DFT results

Ag4CoS3 (#14) by r2SCAN+rVV10 => volume 17.3 Å³/atom